First-principles data

compound & system & theory & remark & result \\
\hline
gaseous AsO2Br & name: bromodioxoarsenic & binary-encounter-Bethe (BEB) theory on Hartree-Fock orbitals with an ωB97M-V threshold & not checked against measurements & total electron-impact ionization cross section at 12 eV 0.0130 Å² \\
gaseous GeCl3(OCH2CF3) & name: trichloro(2,2,2-trifluoroethoxy)germane & binary-encounter-Bethe (BEB) theory on Hartree-Fock orbitals with an ωB97M-V threshold & not checked against measurements & total electron-impact ionization cross section at 12 eV 0.0385 Å² \\
gaseous SO2Cl & name: chlorodioxosulfur & binary-encounter-Bethe (BEB) theory on G0W0 levels//ωB97X-D3(BJ) & not checked against measurements & total electron-impact ionization cross section at 12 eV 0.0312 Å²; total electron-impact ionization cross section at 15 eV 0.592 Å²; total electron-impact ionization cross section at 20 eV 2.28 Å²; total electron-impact ionization cross section at 30 eV 5.10 Å²; total electron-impact ionization cross section at 50 eV 7.79 Å²; total electron-impact ionization cross section at 70 eV 8.60 Å² \\
gaseous CaCl2 & name: calcium dichloride & binary-encounter-Bethe (BEB) theory on G0W0 levels//ωB97X-D3(BJ) & not checked against measurements & total electron-impact ionization cross section at 12 eV 0.497 Å²; total electron-impact ionization cross section at 15 eV 2.62 Å²; total electron-impact ionization cross section at 20 eV 5.43 Å²; total electron-impact ionization cross section at 30 eV 8.66 Å²; total electron-impact ionization cross section at 50 eV 10.7 Å²; total electron-impact ionization cross section at 70 eV 10.7 Å² \\
gaseous AuCl & name: gold monochloride & binary-encounter-Bethe (BEB) theory on G0W0 levels//ωB97X-D3(BJ) & not checked against measurements & total electron-impact ionization cross section at 12 eV 0.501 Å²; total electron-impact ionization cross section at 15 eV 2.03 Å²; total electron-impact ionization cross section at 20 eV 4.48 Å²; total electron-impact ionization cross section at 30 eV 7.52 Å²; total electron-impact ionization cross section at 50 eV 9.83 Å²; total electron-impact ionization cross section at 70 eV 10.3 Å² \\
gaseous YCl3(NH3) & name: amminetrichloroyttrium & binary-encounter-Bethe (BEB) theory on G0W0 levels//ωB97X-D3(BJ) & not checked against measurements & total electron-impact ionization cross section at 12 eV 0.413 Å²; total electron-impact ionization cross section at 15 eV 3.38 Å²; total electron-impact ionization cross section at 20 eV 7.67 Å²; total electron-impact ionization cross section at 30 eV 13.2 Å²; total electron-impact ionization cross section at 50 eV 17.4 Å²; total electron-impact ionization cross section at 70 eV 18.0 Å² \\
gaseous SbOF2 & name: difluorooxoantimony & binary-encounter-Bethe (BEB) theory on Hartree-Fock orbitals with an ωB97M-V threshold & not checked against measurements & total electron-impact ionization cross section at 12 eV 0.0108 Å²; total electron-impact ionization cross section at 15 eV 0.304 Å² \\
gaseous GaCl3(CO) & name: carbonyltrichlorogallium & binary-encounter-Bethe (BEB) theory on G0W0 levels//ωB97X-D3(BJ) & not checked against measurements & total electron-impact ionization cross section at 12 eV 0.0295 Å²; total electron-impact ionization cross section at 15 eV 1.88 Å²; total electron-impact ionization cross section at 20 eV 5.32 Å²; total electron-impact ionization cross section at 30 eV 10.2 Å²; total electron-impact ionization cross section at 50 eV 14.1 Å²; total electron-impact ionization cross section at 70 eV 15.0 Å² \\
gaseous SnH3Cl & name: chlorotrihydridotin & binary-encounter-Bethe (BEB) theory on G0W0 levels//ωB97X-D3(BJ) & not checked against measurements & total electron-impact ionization cross section at 12 eV 0.146 Å²; total electron-impact ionization cross section at 15 eV 1.50 Å²; total electron-impact ionization cross section at 20 eV 3.88 Å²; total electron-impact ionization cross section at 30 eV 6.83 Å²; total electron-impact ionization cross section at 50 eV 8.67 Å²; total electron-impact ionization cross section at 70 eV 8.74 Å² \\
gaseous NHCl & name: chlorohydridonitrogen & binary-encounter-Bethe (BEB) theory on Hartree-Fock orbitals with an ωB97M-V threshold & not checked against measurements & total electron-impact ionization cross section at 12 eV 0.151 Å²; total electron-impact ionization cross section at 15 eV 0.670 Å²; total electron-impact ionization cross section at 20 eV 1.78 Å² \\
gaseous SbO2Cl & name: chlorodioxoantimony & binary-encounter-Bethe (BEB) theory on G0W0 levels//ωB97X-D3(BJ) & not checked against measurements & total electron-impact ionization cross section at 12 eV 0.0389 Å²; total electron-impact ionization cross section at 15 eV 1.02 Å²; total electron-impact ionization cross section at 20 eV 3.31 Å²; total electron-impact ionization cross section at 30 eV 6.50 Å²; total electron-impact ionization cross section at 50 eV 9.32 Å²; total electron-impact ionization cross section at 70 eV 10.0 Å² \\
gaseous SiOF(OH) & name: fluoro(hydroxo)oxosilicon & binary-encounter-Bethe (BEB) theory on G0W0 levels//ωB97X-D3(BJ) & not checked against measurements & total electron-impact ionization cross section at 12 eV 0.0139 Å²; total electron-impact ionization cross section at 15 eV 0.462 Å²; total electron-impact ionization cross section at 20 eV 1.66 Å²; total electron-impact ionization cross section at 30 eV 3.84 Å²; total electron-impact ionization cross section at 50 eV 6.06 Å²; total electron-impact ionization cross section at 70 eV 6.86 Å² \\
gaseous CuBr2 & name: copper dibromide & binary-encounter-Bethe (BEB) theory on Hartree-Fock orbitals with an ωB97M-V threshold & not checked against measurements & total electron-impact ionization cross section at 12 eV 0.392 Å²; total electron-impact ionization cross section at 15 eV 2.21 Å² \\
gaseous NiOBr & name: bromooxonickel & binary-encounter-Bethe (BEB) theory on G0W0 levels//ωB97X-D3(BJ) & not checked against measurements & total electron-impact ionization cross section at 12 eV 0.316 Å²; total electron-impact ionization cross section at 15 eV 1.52 Å²; total electron-impact ionization cross section at 20 eV 3.47 Å²; total electron-impact ionization cross section at 30 eV 6.00 Å²; total electron-impact ionization cross section at 50 eV 8.17 Å²; total electron-impact ionization cross section at 70 eV 8.74 Å² \\